[RPBE on rescaled r²SCAN geometries] Ru (P63/mmc), cleavage through a sheet of Co on Ru sites in the (0001) plane, 7.9 Co per nm² or 1 per 2 primitive cells of the plane, neutral cell, cut between atomic planes 2.13 Å apart (remark: not checked against measurements): change in rigid work of separation per Co atom relative to the pure crystal = -0.28 eV, peak cohesive stress in unrelaxed cleavage, approximated by the stress at r2SCAN's peak-stress opening = 32.4 GPa, relative shift of the maximum traction from the pure-crystal value, estimated at the opening of maximum traction in r2SCAN = -7.3 %